ZnGaInO$_{4}$ in #10, defect pair of antisite Ga on the Zn sublattice and a native O interstitial, Ga and Zn ordered in rows, charge 0, spin 1/2, about C1 symmetry, nucleus: O with 2 Ga at 1.81 to 1.88 Å, part of the defect and with the most spin
functional: DD-PBE0 on HSE06 geometries
remark: this charge is never the stable one
¹⁷O hyperfine coupling (A$_{xx}$ + A$_{yy}$ + A$_{zz}$)/3: -55.2 MHz
axial component of the ¹⁷O hyperfine tensor, (A∥ − A$_{iso}$)/2: -91.4 MHz
N↑ − N↓ in the atom's Voronoi cell: 0.550 electrons

alpha-quartz SiO$_{2}$ in #154, defect pair of C on the O site and Cu in an interstitial position, charge +1, spin 1, about C1 symmetry, nucleus: O with 2 Si at 1.60 to 1.62 Å, 2.84 Å from the atom with the most spin
functional: HSE06
remark: the ground state is unsure
¹⁷O hyperfine coupling (A$_{xx}$ + A$_{yy}$ + A$_{zz}$)/3: -3.21 MHz
axial component of the ¹⁷O hyperfine tensor, (A∥ − A$_{iso}$)/2: -2.22 MHz
¹⁷O nuclear quadrupole coupling e²Qq/h: -5.25 MHz
asymmetry parameter η: 0.21
N↑ − N↓ in the atom's Voronoi cell: 0.028 electrons
integrated s spin density inside the atomic PAW sphere: 0.001 electrons

monoclinic HfO$_{2}$ in #14, defect pair of N on the O site and H in an interstitial position, charge +1, spin 1/2, on the O site with 3 Hf at a mean 2.08 Å, about C1 symmetry, nucleus: O with 3 Hf at 2.05 to 2.16 Å, 2.5 Å from the atom with the most spin
functional: r2SCAN on HSE06 geometries
remark: this charge is never the stable one; in a test radical the isotropic part was over 25% off the all-electron value
¹⁷O hyperfine coupling (A$_{xx}$ + A$_{yy}$ + A$_{zz}$)/3: -26.5 MHz
axial component of the ¹⁷O hyperfine tensor, (A∥ − A$_{iso}$)/2: -18.6 MHz

α-Al$_{2}$O$_{3}$ in #167, defect pair of Ge on the Al site and a vacancy on the O sublattice, charge -2, spin 1/2, about C1 symmetry, nucleus: O with 4 Al at 1.86 to 1.96 Å, 3.0 Å from the atom with the most spin
functional: DD-PBE0 on HSE06 geometries
¹⁷O hyperfine coupling (A$_{xx}$ + A$_{yy}$ + A$_{zz}$)/3: -23.6 MHz
axial component of the ¹⁷O hyperfine tensor, (A∥ − A$_{iso}$)/2: -2.34 MHz
¹⁷O nuclear quadrupole coupling e²Qq/h: 1.99 MHz
N↑ − N↓ in the atom's Voronoi cell: 0.024 electrons

α-quartz GeO2 in P3121, vacancy of O next to a vacancy of O, charge +1, spin 1/2, about C1 symmetry, nucleus: O with 2 Ge at 1.73 to 1.76 Å, 3.47 Å from the atom with the most spin
functional: HSE06
remark: this charge is never the stable one
¹⁷O hyperfine coupling (A$_{xx}$ + A$_{yy}$ + A$_{zz}$)/3: -26.9 MHz
axial component of the ¹⁷O hyperfine tensor, (A∥ − A$_{iso}$)/2: -7.64 MHz
¹⁷O nuclear quadrupole coupling e²Qq/h: -7.33 MHz
asymmetry parameter η: 0.64
N↑ − N↓ in the atom's Voronoi cell: 0.044 electrons
integrated s spin density inside the atomic PAW sphere: 0.003 electrons

monoclinic ZrO$_{2}$ in #14, C on the O site, charge -1, spin 1/2, on the O site with 4 Zr at a mean 2.21 Å, about C1 symmetry, nucleus: O with 4 Zr at 2.14 to 2.32 Å, 2.69 Å from the atom with the most spin
functional: r2SCAN on HSE06 geometries
remark: this charge is never the stable one; in a test radical the isotropic part was over 25% off the all-electron value
¹⁷O hyperfine coupling (A$_{xx}$ + A$_{yy}$ + A$_{zz}$)/3: -19.2 MHz
axial component of the ¹⁷O hyperfine tensor, (A∥ − A$_{iso}$)/2: -5.75 MHz

beta-Ga$_{2}$O$_{3}$ in #12, defect pair of a native O interstitial and a native O interstitial, charge +1, spin 1/2, about C1 symmetry, nucleus: O with 1 O at 1.31 Å and 1 Ga at 2.02 Å, part of the defect and with the most spin
functional: HSE06
remark: this charge is never the stable one
¹⁷O hyperfine coupling (A$_{xx}$ + A$_{yy}$ + A$_{zz}$)/3: -48.0 MHz
axial component of the ¹⁷O hyperfine tensor, (A∥ − A$_{iso}$)/2: -95.1 MHz
¹⁷O nuclear quadrupole coupling e²Qq/h: 15.1 MHz
asymmetry parameter η: 0.86
N↑ − N↓ in the atom's Voronoi cell: 0.529 electrons
integrated s spin density inside the atomic PAW sphere: 0.009 electrons

anatase TiO$_{2}$, Al on the Ti site, charge +1, spin 1, about Cs symmetry, nucleus: O with 3 Ti at 1.91 to 2.00 Å, 2.73 Å from the atom with the most spin, mean of 2 alike
functional: HSE06
remark: a lower, rearranged state exists
¹⁷O hyperfine coupling (A$_{xx}$ + A$_{yy}$ + A$_{zz}$)/3: -4.06 MHz
axial component of the ¹⁷O hyperfine tensor, (A∥ − A$_{iso}$)/2: -2.99 MHz
N↑ − N↓ in the atom's Voronoi cell: 0.033 electrons
integrated s spin density inside the atomic PAW sphere: 0.001 electrons
p contribution to the site's PAW-sphere spin magnetisation: 0.030 electrons

β-Si$_{3}$N$_{4}$ in #176, defect pair of O on the N site and a vacancy on the N sublattice, charge +1, spin 1/2, on the N site with 3 Si at a mean 1.73 Å and the N site with 3 Si at a mean 1.74 Å, about Cs symmetry, nucleus: O with 2 Si at 1.68 Å, part of the defect, 2.38 Å from the atom with the most spin
functional: HSE06
remark: this charge is never the stable one
¹⁷O hyperfine coupling (A$_{xx}$ + A$_{yy}$ + A$_{zz}$)/3: -37.5 MHz
axial component of the ¹⁷O hyperfine tensor, (A∥ − A$_{iso}$)/2: -4.03 MHz
¹⁷O nuclear quadrupole coupling e²Qq/h: 5.14 MHz
asymmetry parameter η: 0.81
N↑ − N↓ in the atom's Voronoi cell: 0.036 electrons
integrated s spin density inside the atomic PAW sphere: 0.004 electrons

zircon-type HfSiO$_{4}$, antisite Si on the Hf sublattice, charge -1, spin 1/2, about C1 symmetry, nucleus: O with 1 Si at 1.59 Å and 1 Hf at 2.08 Å, 2.7 Å from the atom with the most spin
functional: DD-PBE0 on HSE06 geometries
¹⁷O hyperfine coupling (A$_{xx}$ + A$_{yy}$ + A$_{zz}$)/3: -55.9 MHz
axial component of the ¹⁷O hyperfine tensor, (A∥ − A$_{iso}$)/2: -5.04 MHz
¹⁷O nuclear quadrupole coupling e²Qq/h: -2.67 MHz
N↑ − N↓ in the atom's Voronoi cell: 0.049 electrons

Si$_{2}$N$_{2}$O in #36, Zn on the Si site, charge 0, spin 1, about C1 symmetry, nucleus: O with 2 Si at 1.61 to 1.64 Å, 2.66 Å from the atom with the most spin
functional: DD-PBE0 on HSE06 geometries
¹⁷O hyperfine coupling (A$_{xx}$ + A$_{yy}$ + A$_{zz}$)/3: -5.61 MHz
axial component of the ¹⁷O hyperfine tensor, (A∥ − A$_{iso}$)/2: -1.78 MHz
¹⁷O nuclear quadrupole coupling e²Qq/h: -5.28 MHz
N↑ − N↓ in the atom's Voronoi cell: 0.018 electrons

bixbyite In$_{2}$O$_{3}$ in #206, defect pair of a vacancy on the In sublattice and a vacancy on the O sublattice, charge 0, spin 1/2, on the In site with 6 O at a mean 2.19 Å, about C1 symmetry, nucleus: O with 3 In at 2.11 to 2.13 Å, 2.99 Å from the atom with the most spin
functional: DD-PBE0 on HSE06 geometries
remark: this charge is never the stable one
¹⁷O hyperfine coupling (A$_{xx}$ + A$_{yy}$ + A$_{zz}$)/3: -4.97 MHz
axial component of the ¹⁷O hyperfine tensor, (A∥ − A$_{iso}$)/2: -4.90 MHz
¹⁷O nuclear quadrupole coupling e²Qq/h: 3.41 MHz
N↑ − N↓ in the atom's Voronoi cell: 0.025 electrons

wurtzite ZnO in P63mc, Cu on Zn's site next to a vacancy of Zn, charge -1, spin 1, about Cs symmetry, nucleus: O with 1 Cu at 1.91 Å and 3 Zn at 2.01 to 2.03 Å, 1.91 Å from the atom with the most spin, mean of 2 alike
functional: PBEsol on HSE06 geometries
¹⁷O hyperfine coupling (A$_{xx}$ + A$_{yy}$ + A$_{zz}$)/3: -17.6 MHz
axial component of the ¹⁷O hyperfine tensor, (A∥ − A$_{iso}$)/2: -12.5 MHz
¹⁷O nuclear quadrupole coupling e²Qq/h: -2.65 MHz
N↑ − N↓ in the atom's Voronoi cell: 0.171 electrons

4H-SiC in #186, defect pair of B on the C site and O in an interstitial position, 4H polytype, charge +2, spin 1/2, on the quasi-cubic site of C, about Cs symmetry, nucleus: O with 1 B at 1.32 Å and 2 Si at 1.80 to 1.83 Å, part of the defect, 1.32 Å from the atom with the most spin
functional: DD-PBE0 on HSE06 geometries
¹⁷O hyperfine coupling (A$_{xx}$ + A$_{yy}$ + A$_{zz}$)/3: -11.1 MHz
axial component of the ¹⁷O hyperfine tensor, (A∥ − A$_{iso}$)/2: -21.5 MHz
¹⁷O nuclear quadrupole coupling e²Qq/h: 5.96 MHz
N↑ − N↓ in the atom's Voronoi cell: 0.116 electrons

ZrHfO$_{4}$ in #7, Al on the Zr site, polar orthorhombic phase, Hf and Zr in alternate (001) planes, charge 0, spin 1/2, about C1 symmetry, nucleus: O with 2 Zr at 2.00 to 2.26 Å and 1 Hf at 2.13 Å, 2.68 Å from the atom with the most spin
functional: DD-PBE0 on HSE06 geometries
remark: a lower, rearranged state exists
¹⁷O hyperfine coupling (A$_{xx}$ + A$_{yy}$ + A$_{zz}$)/3: -9.19 MHz
axial component of the ¹⁷O hyperfine tensor, (A∥ − A$_{iso}$)/2: -9.65 MHz
¹⁷O nuclear quadrupole coupling e²Qq/h: 1.66 MHz
N↑ − N↓ in the atom's Voronoi cell: 0.055 electrons

rutile SnO2 in P42/mnm, Fe on Sn's site, charge +1, spin 3/2, about D2h symmetry, nucleus: O with 1 Fe at 1.90 Å and 2 Sn at 2.12 to 2.15 Å, 1.9 Å from the atom with the most spin, mean of 4 alike
functional: DD-PBE0 on HSE06 geometries
remark: the ground state is unsure
¹⁷O hyperfine coupling (A$_{xx}$ + A$_{yy}$ + A$_{zz}$)/3: -5.52 MHz
axial component of the ¹⁷O hyperfine tensor, (A∥ − A$_{iso}$)/2: 6.27 MHz
¹⁷O nuclear quadrupole coupling e²Qq/h: 7.61 MHz
N↑ − N↓ in the atom's Voronoi cell: -0.008 electrons

hexagonal La$_{2}$O$_{3}$, F on the O site, charge 0, spin 1/2, on the O site with 6 La at a mean 2.73 Å, about C3v symmetry, nucleus: O with 4 La at 2.33 to 2.46 Å, 2.46 Å from the atom with the most spin, mean of 3 alike
functional: DD-PBE0 on HSE06 geometries
remark: this charge is never the stable one; the defect's images may have set the spin's place
¹⁷O hyperfine coupling (A$_{xx}$ + A$_{yy}$ + A$_{zz}$)/3: -2.29 MHz
axial component of the ¹⁷O hyperfine tensor, (A∥ − A$_{iso}$)/2: -3.57 MHz
N↑ − N↓ in the atom's Voronoi cell: 0.065 electrons